DFT results

Calculations on GaTi3C2 (P63/mmc) (at 300 K) with r²SCAN (remark: metallic, and in good metals electrons carry most of the heat; the lattice part leaves out scattering by electrons, so may be too high) yield an electronic thermal conductivity κ_e at 300 K estimated using the Wiedemann-Franz law of 38 W/(m·K), a κ_ph ∥ a of 20 W/(m·K), a lattice thermal conductivity along the b axis of 20 W/(m·K) and a c-axis phonon thermal conductivity k_ph of 11 W/(m·K).